DFT results

Crystal  Case  Functional  Remark  Result
clean TiN (100) facet  reaction [C5H9O2]* + MoO2Cl2 → Cl* + [C5H9O2]MoO2Cl* at a full inhibitor layer of pivalic acid (bound by tBuCOOH → C5H9O2* + ½ H2; 3.9 per nm²), less one molecule per cell,, 1.78 nm² periodic slab model  r2SCAN+rVV10  an unconfirmed saddle; other bonds change too  reacting Mo–O bond distance at the saddle point 1.97 Å; reacting Cl–Ti bond distance at the saddle point 2.40 Å; reacting Mo–Cl bond distance at the saddle point 3.45 Å
clean Mo(110)  reaction MoO2(acac)2 → MoO(acac)2* + O* (MoO2(acac)2 = bis(acetylacetonato)dioxomolybdenum) at a full inhibitor layer of butanethiol (bound by BuSH → C4H9S* + ½ H2; 5.9 per nm²), less one molecule per cell,, 1.54 nm² periodic slab model  r2SCAN+rVV10  the inhibitors move aside, over an unknown barrier  shorter of the two reacting Mo-O distances at the TS 2.05 Å; longer forming-or-breaking Mo-O distance at the TS 2.88 Å
amorphous SiO2 with 4.1 OH per nm²  reaction Mo(CO)6 → Mo(CO)5* + CO at a full inhibitor layer of benzotriazole (bound by benzotriazole + OH* → C6H4N3* + H2O; 2.1 per nm²), 1.45 nm² cell  r2SCAN+rVV10  one patch of a glass that a learned potential made; the slab has a lower form  reacting Mo–O bond distance at the saddle point 2.74 Å; reacting Mo–C bond distance at the saddle point 2.88 Å
clean Ru(0001)  reaction MoO2Cl2 → MoOCl2* + O* at a full inhibitor layer of acetic acid (bound by AcOH → C2H3O2* + ½ H2; 7.6 per nm²), less one molecule per cell,, 1.57 nm² periodic slab model  r2SCAN+rVV10  an unconfirmed saddle  reacting Mo–O bond distance at the saddle point 2.74 Å; reacting Mo–Ru bond distance at the saddle point 3.44 Å; reacting O–Ru bond distance at the saddle point 2.02 Å
amorphous Al2O3 with 7.2 OH per nm²  reaction [C2H3O2]* + Mo(MeCp)(CO)2(NO) → [C2H3O2]Mo(MeCp)(CO)(NO)* + CO (Mo(MeCp)(CO)2(NO) = dicarbonyl(methylcyclopentadienyl)(nitrosyl)molybdenum) at a full inhibitor layer of acetic acid (bound by AcOH + OH* → C2H3O2* + H2O; 5.4 per nm²), less one molecule per cell,, 1.11 nm² cell  r2SCAN+rVV10  an unconfirmed saddle; one patch of a glass that a learned potential made; the reference layer relaxed to a lower form; the slab has a lower form  reacting Mo–O bond distance at the saddle point 2.44 Å; reacting Mo–C bond distance at the saddle point 2.46 Å
clean W(110)  reaction [C5H7O2]* + MoOF4 → F* + [C5H7O2]MoOF3* at a full inhibitor layer of acetylacetone (enol) (bound by Hacac → C5H7O2* + ½ H2; 2.7 per nm²), 1.48 nm² periodic slab model  r2SCAN+rVV10  an unconfirmed saddle  reacting Mo–O bond distance at the saddle point 2.26 Å; reacting Mo–F bond distance at the saddle point 2.63 Å; reacting F–W bond distance at the saddle point 2.15 Å
a-Si$_{3}$N$_{4}$ with 4.3 NH$_{2}$/nm² and 4.3 NH/nm²  reaction [C2H3O2]* + Mo(cht)(CO)3 → [C2H3O2]Mo(cht)(CO)2* + CO (Mo(cht)(CO)3 = tricarbonyl(cycloheptatriene)molybdenum) at a full inhibitor layer of acetic acid (bound by AcOH + NH2* → C2H3O2* + NH3; 4.3 per nm²), less one molecule per cell,, 1.16 nm² periodic slab model  r2SCAN+rVV10  an unconfirmed saddle; one patch of a glass that a learned potential made; the slab has a lower form  reacting Mo–O bond distance at the saddle point 2.38 Å; reacting Mo–C bond distance at the saddle point 2.79 Å
amorphous Ta$_{2}$O$_{5}$ with 4.7×10¹⁴ OH/cm²  reaction MoCl5 → MoCl4* + Cl* at a full inhibitor layer of acetic acid (bound by AcOH + OH* → C2H3O2* + H2O; 3.9 per nm²), less one molecule per cell,, 1.27 nm² periodic slab model  r2SCAN+rVV10  one patch of a glass that a learned potential made; the slab has a lower form  reacting Mo–O bond distance at the saddle point 2.64 Å; reacting Cl–Ta bond distance at the saddle point 2.79 Å; reacting Mo–Cl bond distance at the saddle point 2.38 Å; reacting O–Ta bond distance at the saddle point 2.09 Å